Task: estimate the result of a mean-field microkinetic model on rev-vdW-DF2 (worse than guessing on published processes) for AB-type Ir-on-Ir(211) thermal ALD (A = Ir(acac)3, B = N2H4) (doses: 10 Pa for 2 s then 100 Pa for 10 s, with 5 s purges, acac: acetylacetonate) (remark: this model missed its lab check; every site acts as a step edge in the model; the model has no sink for the precursor's carbon, so any that stays limits growth; no growth of Ir, with solid C favoured; that may be false, as this functional puts deposition too far uphill).
Answer: net Ir atom uptake per ALD cycle at 100 °C 0.00 atoms/nm² and net Ir atom uptake per ALD cycle at 200 °C 0.0071 atoms/nm²